Calculated properties

Crystal & System & Method & Remark & Result \\
\hline
isolated neutral As–Tc atom pair & head-on impact, CM-frame energies, lowest electronic state obtained & scalar-relativistic Hartree-Fock & not checked against measurements & distance of closest approach (at 1000 eV) 0.624 Å; distance of closest approach (at 3000 eV) 0.4504 Å \\
interstitial hydrogen near the GeO$_2$/Ge(001) heterointerface & depth 4.2 Å in Ge (interface 1), bonded to 2 Ge in charge state +1 and to 1 Ge in charge state -1 & HISS & one site in one model; a metastable level in HSE06; the same calculation in HSE06 missed its lab check & transition level above valence band of Ge (+1/0) 0.57 eV \\